Calculated properties

According to LAK on r²SCAN geometries, an O atom (bonded to 1 In, 1 Ga and 1 Zn at 1.87 to 2.06 Å) in low-density non-crystalline InGaZnO₄ (mass density 5.24 g/cm³) (undefected host, quenched structure no. 5) (remark: such values missed their lab check; a learned potential made the glass) has a ¹⁷O quadrupolar coupling constant C_Q of 4.74 MHz.